First-principles data

Within HSE06, triclinic Rb-feldspar (RbAlSi3O8) is found to have a computed band gap Eg of 6.83 eV.

Within r2SCAN, BeGeSb2 in I-42d is found to have a formation energy per atom of 0.00 eV per atom.

Within r2SCAN, HfFeGe2 in Pbam is found to have a compression modulus of 137 GPa.

strontium orthostannate in P42/ncm was studied in derived from a search for surface states (r2SCAN), where its fraction of the bulk semilocal band gap retained at the surface equals 92 %.

orthorhombic strontium zirconate in Pnma was studied in r2SCAN, where its formation energy per atom equals -3.59 eV per atom. When SrZrO3 (Pnma) is measured, the formation enthalpy is -1767.3 kJ/mol, or -3.6634 eV/atom (298 K).

Within r2SCAN, the (10-11) face of LiNi6Ga6 in P6/mmm (without spin polarization) is found to have an electron work function of 4.11 eV.

The (10-1) face of Sr3AgSn3 in C2/m was studied in r2SCAN, where its electron work function equals 2.94 eV.

The (001) face of Pd5SnSi in P4/mmm (sites: 1) was studied in RPA, on RPBE's structures, where its E_ads(O) from the RPA equals 0.98 eV, its ΔE_ads of CO at the RPA level equals -1.01 eV and its atomic oxygen adsorption energy minus CO adsorption energy within the random-phase approximation (RPA) equals 1.99 eV.

Zr7GeV16O56 in R-3 was studied in r2SCAN, where its compression modulus equals 23 GPa.

Within r2SCAN, the (11-22) face of Zr5NiSn3 in P63/mcm (without spin polarization) (remark: perhaps lowered by a distortion) is found to have a surface energy γ of 1.54 J/m^2.

Within B3LYP, Cu8Si3CS12 in P1 is found to have a computed smallest valence-to-conduction band separation at the same k-point of 1.88 eV, a ρ_calc of 3.51 g/cm^3 and an energy above the convex hull of competing phases of 67 meV atom⁻¹.

Ta3Cr3N in Fd-3m was studied in r2SCAN, where its ρ_calc equals 12.76 g/cm^3, its energy above the convex hull of competing phases equals 40 meV atom⁻¹, its cohesion energy equals 5.99 eV per atom and its DOS at EF equals 0.60 per eV per atom.